GGA-PBEsol run on Ti4AuC2Sb (#187) finished: density of states within about 0.2 eV of the Fermi level = 0.607 states/eV per atom, shear modulus (Hill average) = 67.26 GPa, Young's modulus (Hill average) = 177.3 GPa, elastic constant C11 = 256.2 GPa, elastic constant C12 = 126.8 GPa, elastic constant C13 = 101.6 GPa
r²SCAN run on Sr2CoReO6 (P21/c), N substituting for O (site 1 of 3), 1 in 24 (remark: not the ground state) finished: substitution energy = 2.6 eV
r2SCAN+D3(BJ) run on HfTiSe3Te (#11), Bi-for-Ti substitution (BiTi), 1 out of 4 finished: lattice constant a = 6.589 Å, lattice constant b = 3.793 Å, lattice constant c = 12.38 Å, mean distance from the doped site to its 6 nearest neighbours = 2.813 Å, change in volume per atom = 3.428 %
GGA-PBEsol run on Fe5Co2Pt2Ni (#99) finished: volume = 12 Å³/atom